Calculated properties

Q: What does a mean-field microkinetic model on optB88-vdW//rev-vdW-DF2 (worse than guessing on published processes) give for thermal ALD of Cu on Cu(111) with an Cu(dmap)2 half-cycle followed by an O3 half-cycle (doses: 10 Pa for 2 s then 100 Pa for 10 s, with 5 s purges, dmap: 1-dimethylamino-2-propoxide) (remark: this model missed its lab check; deposition by the precursor itself is probably false at low temperatures; the growth of metal is probably false, as such processes give oxides; the precursor already loosens a ligand as it lands; the model has no sink for the precursor's carbon, so any that stays limits growth; saturation is unsure, as dense layers rebuild the surface; unlimited, CVD-like growth from an endless supply of gas, with solid C favoured)?
A: The net growth per cycle (GPC) of Cu at 400 °C is 120000 atoms/nm².